formula; method; remark; energy change of the surface reaction, each species adsorbed on its own [eV]
bond scission of adsorbed MoO2Br2 that gives MoO2Br* and Br* on molybdenum (110); rev-vdW-DF2; this method puts whole depositions too far uphill; -0.20